Simulation summary

Q: What does GGA-PBEsol give for C3 Nb1 Ta1 Ti1 (P3m1)?
A: The density is 9.306 g/cm³, the mean distance to the nearest neighbour is 2.190 Å, the lattice constant a is 3.115 Å, the lattice constant c is 7.599 Å and the mean distance from Ti to its 6 nearest neighbours is 2.178 Å.

Q: What does GGA-PBEsol give for Cd2Zn2Se2TeS (P3m1) (2 + 2 superlattice)?
A: The density is 5.447 g/cm³, the mean distance to the nearest neighbour is 2.489 Å, the lattice constant a is 4.157 Å, the lattice constant c is 27.43 Å, the mean distance from Te to its 4 nearest neighbours is 2.632 Å and the mean distance from S to its 4 nearest neighbours is 2.483 Å.

Task: estimate the r²SCAN result for S4 Se4 Sn2 W1 Zr1 (P2) (2 + 2 superlattice).
Answer: density 5.245 g/cm³, mean distance to the nearest neighbour 2.526 Å, lattice constant a 7.322 Å, lattice constant b 7.626 Å, lattice constant c 10.85 Å and β of the conventional cell 91.13 °

Task: estimate the GGA-PBE result for S2 Se2 Sn1 Zr1 (P2221) (2 + 2 superlattice).
Answer: density 3.544 g/cm³, mean distance to the nearest neighbour 2.473 Å, lattice constant a 6.158 Å, lattice constant b 10.40 Å, lattice constant c 6.320 Å and mean distance from Zr to its 4 nearest neighbours 2.488 Å

Q: What does GGA-PBEsol give for Ba2AsPBr2 (P1) (3 + 3 superlattice)?
A: The density is 4.638 g/cm³, the mean distance to the nearest neighbour is 2.799 Å, the lattice constant a is 8.727 Å, the lattice constant b is 8.749 Å, the lattice constant c is 9.432 Å and the mean distance from As to its 2 nearest neighbours is 2.727 Å.

Task: estimate the r²SCAN result for Al1 B2 In1 Sb4 (P-4m2) (2 + 2 superlattice).
Answer: density 5.445 g/cm³, mean distance to the nearest neighbour 2.458 Å, lattice constant a 4.051 Å, lattice constant c 24.17 Å, mean distance from In to its 4 nearest neighbours 2.757 Å and mean distance from Al to its 4 nearest neighbours 2.623 Å

Q: What does r²SCAN give for Al1 Ga1 In2 Sb4 (Pm) (1 + 1 superlattice)?
A: The density is 5.252 g/cm³, the mean distance to the nearest neighbour is 2.708 Å, the lattice constant a is 7.779 Å, the lattice constant b is 4.497 Å, the lattice constant c is 7.789 Å and the β of the conventional cell is 109.3 °.

Task: estimate the GGA-PBEsol result for Li2 S6 Sb1 Ta1 (R3) (2 + 2 superlattice).
Answer: density 4.430 g/cm³, mean distance to the nearest neighbour 2.431 Å, lattice constant a 6.276 Å, lattice constant c 33.55 Å, mean distance from Sb to its 6 nearest neighbours 2.552 Å and mean distance from Ta to its 6 nearest neighbours 2.427 Å

Q: What does GGA-PBEsol give for tungsten mononitride (WN) (P63/mmc)?
A: The density is 16.43 g/cm³, the mean distance to the nearest neighbour is 2.160 Å, the lattice constant a is 2.834 Å, the lattice constant c is 11.50 Å and the mean distance from W to its 6 nearest neighbours is 2.178 Å.
In experiments on WN (hexagonal, P-6m2), the density is 15.94 g/cm³.

Q: What does GGA-PBE give for CuAu-ordered GaInSb2 (P-4m2)?
A: The density is 5.349 g/cm³, the mean distance to the nearest neighbour is 2.754 Å, the lattice constant a is 4.544 Å, the lattice constant c is 6.436 Å and the mean distance from In to its 4 nearest neighbours is 2.848 Å.

Q: What does GGA-PBEsol give for Pb4 S1 Se2 Te1 (P4mm) (1 + 1 superlattice)?
A: The density is 8.126 g/cm³, the mean distance to the nearest neighbour is 2.943 Å, the lattice constant a is 4.343 Å, the lattice constant c is 12.42 Å, the mean distance from S to its 6 nearest neighbours is 3.044 Å and the mean distance from Te to its 6 nearest neighbours is 3.131 Å.

Task: estimate the r²SCAN result for C1 Hf4 N3 (C2/m).
Answer: density 13.59 g/cm³, mean distance to the nearest neighbour 2.255 Å, lattice constant a 10.66 Å, lattice constant b 3.212 Å, lattice constant c 5.564 Å and β of the conventional cell 99.97 °

Q: What does PBE+D3(BJ) give for S1 Se1 Ta1 (P-6m2)?
A: The density is 8.212 g/cm³, the mean distance to the nearest neighbour is 2.531 Å, the lattice constant a is 3.361 Å, the lattice constant c is 24.15 Å and the mean distance from Ta to its 6 nearest neighbours is 2.532 Å.

Q: What does GGA-PBE give for Al1 As2 Co2 Cu2 Ga1 (P21) (2 + 2 superlattice)?
A: The density is 7.230 g/cm³, the mean distance to the nearest neighbour is 2.353 Å, the lattice constant a is 5.868 Å, the lattice constant b is 5.911 Å, the lattice constant c is 6.509 Å and the β of the conventional cell is 90.04 °.

Task: estimate the GGA-PBEsol result for Mn3 Pb1 Sn1 V3 (P-6m2) (1 + 1 superlattice).
Answer: density 9.249 g/cm³, mean distance to the nearest neighbour 2.522 Å, lattice constant a 5.595 Å, lattice constant c 4.263 Å, mean distance from Sn to its 12 nearest neighbours 2.803 Å and mean distance from Pb to its 12 nearest neighbours 2.810 Å

Task: estimate the GGA-PBEsol result for Nb1 Ru2 Ti1 (P4/mmm).
Answer: density 9.654 g/cm³, mean distance to the nearest neighbour 2.652 Å, lattice constant a 3.057 Å, lattice constant c 6.311 Å and mean distance from Nb to its 14 nearest neighbours 2.882 Å

Q: What does r²SCAN give for tin antimonide (SnSb) (P6/mmm) (4 + 4 superlattice)?
A: The density is 7.099 g/cm³, the mean distance to the nearest neighbour is 3.035 Å, the lattice constant a is 3.263 Å, the lattice constant c is 24.40 Å, the mean distance from Sn to its 8 nearest neighbours is 3.204 Å and the mean distance from Sb to its 8 nearest neighbours is 3.215 Å.
In experiments on SnSb (phase not stated), the density is 6.94 g/cm³.

Q: What does GGA-PBEsol give for B1 C1 Ni2 (Pmma) (1 + 1 superlattice)?
A: The density is 7.447 g/cm³, the mean distance to the nearest neighbour is 1.832 Å, the lattice constant a is 2.603 Å, the lattice constant b is 3.302 Å, the lattice constant c is 7.273 Å and the mean distance from B to its 2 nearest neighbours is 1.730 Å.

Task: estimate the PBE+D3(BJ) result for S2 Se1 Sn1 Te1 Ti1 (P3m1) (2 + 2 superlattice).
Answer: density 5.286 g/cm³, mean distance to the nearest neighbour 2.588 Å, lattice constant a 3.631 Å, lattice constant c 24.06 Å, mean distance from Se to its 3 nearest neighbours 2.633 Å and mean distance from Te to its 3 nearest neighbours 2.871 Å

Task: estimate the GGA-PBE result for Au1 Pt1 (P4/mmm) (1 + 1 superlattice).
Answer: density 19.48 g/cm³, mean distance to the nearest neighbour 2.840 Å, lattice constant a 2.840 Å, lattice constant c 4.144 Å, mean distance from Pt to its 12 nearest neighbours 2.870 Å and mean distance from Au to its 12 nearest neighbours 2.870 Å

Q: What does GGA-PBEsol give for Mn1 Ni3 Zn4 (P4/mmm)?
A: The density is 8.637 g/cm³, the mean distance to the nearest neighbour is 2.494 Å, the lattice constant a is 2.688 Å, the lattice constant c is 13.11 Å and the mean distance from Zn to its 8 nearest neighbours is 2.510 Å.

Q: What does GGA-PBE give for Hf1 N4 Ta2 Ti1 (Pmm2) (2 + 2 superlattice)?
A: The density is 12.47 g/cm³, the mean distance to the nearest neighbour is 2.182 Å, the lattice constant a is 3.011 Å, the lattice constant b is 5.474 Å, the lattice constant c is 10.41 Å and the mean distance from Hf to its 6 nearest neighbours is 2.237 Å.

Task: estimate the GGA-PBE result for lead bromochloride (PbBrCl) (P-421m) (2 + 2 superlattice).
Answer: density 4.812 g/cm³, mean distance to the nearest neighbour 2.966 Å, lattice constant a 6.994 Å, lattice constant c 9.101 Å, mean distance from Br to its 3 nearest neighbours 3.044 Å and mean distance from Cl to its 3 nearest neighbours 2.951 Å

Task: estimate the GGA-PBEsol result for Al1 As1 Ga1 P1 (Pmm2) (1 + 1 superlattice).
Answer: density 3.910 g/cm³, mean distance to the nearest neighbour 2.394 Å, lattice constant a 3.933 Å, lattice constant b 3.936 Å, lattice constant c 5.558 Å and mean distance from Al to its 4 nearest neighbours 2.409 Å